Simulation summary

Q: What does GW (G0W0 from PBEsol) give for orthorhombic Zr2LaKO6 in Imm2?
A: The calculated smallest direct gap is 5.473 eV.

Q: What does RS-DDH give for Ar in Pm-3n (at 3 GPa)?
A: The calculated smallest direct gap is 13.41 eV.
As measured, Ar (fcc, Fm-3m) at ambient pressure has a band gap of 14.19 eV.

Q: What does r2SCANh give for hexagonal CdNaSb in P63/mmc?
A: The calculated smallest direct gap is 0.848 eV.

Q: What does hybrid DFT (HSE06) give for Ge3Si5 in P-4m2 (+3.6% biaxial strain in the (110) plane, other dimensions held)?
A: The calculated smallest direct gap is 1.247 eV.